First-principles data

compound, symmetry, system, method, remark, result
NiO2F2, No. 2, "ε_[010] = -2.4%, uniaxial", PBEsol+DMFT, -, largest lasting moment of a d shell in the paramagnet 0.064 μB; largest instantaneous moment of a d shell 1.326 μB
Nb3Ru2Mo, No. 38, -, PBEsol+DMFT, -, largest lasting moment of a d shell in the paramagnet 0.112 μB; largest instantaneous moment of a d shell 1.772 μB; mass enhancement of the quasiparticles 1.135
Mg4MnSe2Te3, No. 44, -, PBEsol+DMFT, not the ground state, largest lasting moment of a d shell in the paramagnet 4.822 μB; largest instantaneous moment of a d shell 4.841 μB
PdNiTe4, P2/m, +6.75% shear strain between [001] and [010], PBEsol+DMFT, -, largest lasting moment of a d shell in the paramagnet 0.078 μB; largest instantaneous moment of a d shell 1.012 μB; mass enhancement of the quasiparticles 1.093